DFT results

Co$_2$Ni$_2$B (cobalt nickel boride) in No. 72
functional: DFT (r2SCAN)
volumetric mass density: 8.53 g/cm^3
energy of cohesion: 5.01 eV/atom
N(E$_F$): 0.743 per eV per atom

rubidium hexafluorozirconate (Rb$_2$ZrF$_6$) in No. 164
functional: DFT (r2SCAN)
volumetric mass density: 4.03 g/cm^3
formation energy ΔE$_{cp}$ relative to the most competing phases: -12 meV/atom
energy of cohesion: 5.06 eV/atom